clean TiN(100), inhibitor layer of pinacolborane (bound by HBpin → HBpin*), 1.78 nm² surface unit cell / RPBE//r²SCAN+rVV10 (remark: r2SCAN+rVV10 missed its lab check on layers' densities and losses; its electronic state is in doubt) / coverage-dependent reaction energy per added molecule (0 to 0.6 molecules per nm²) 0.24 eV